DFT results

Task: estimate the DFT-r2SCAN result for Ag→Al substitution (Ag in place of Al) at the Σ3 (112)[1-10] symmetric tilt GB in CsCl-structure RuAl (replacing Al at the most open boundary site, coverage of one solute atom per 0.87 nm²) (remark: not checked against measurements; the host has moments that may be an artifact; the solute has traded sites with a host atom; the solute relaxes over 1 Å off that site).
Answer: segregation energy from substitutional solution in the RuAl bulk (negative when the solute is bound) -1.95 eV